Simulation summary

With HSE06 ΔSCF, we obtain for an O atom (bonded to 4 Hf at 2.16 to 2.30 Å; 3.1 Å from the defect's centre; 5.2 Å into the monoclinic HfO2 from the interface) at interstitial H (charge +1; 5.6 Å into the monoclinic HfO2 from the interface) in a stack of monoclinic HfO2(001) on amorphous SiO2 (remark: atoms' shifts narrowly missed their lab check; one small model of the interface) an O 1s XPS chemical shift from the mean line inside the monoclinic HfO<sub>2</sub> layer of the defect-free stack of 0.65 eV.